Computed values

Formula	Symmetry	Functional	Result
tetragonal Au5Cu4V	P4/mmm, No. 123	DFT (r2SCAN)	number of 3d electrons per vanadium atom in filled states 3.9; V 3d-band center vs. EF (occupied states) -1.46 eV; number of 3d electrons per copper atom in filled states 9.8; Cu 3d-band center vs. EF (occupied states) -2.55 eV; number of 5d electrons per gold atom in filled states 9.7; Au 5d-band center vs. EF (occupied states) -4.95 eV
Li3Ni5OF11	P1	r²SCAN+U	magnetic moment per atom 0.3 Bohr magnetons per atom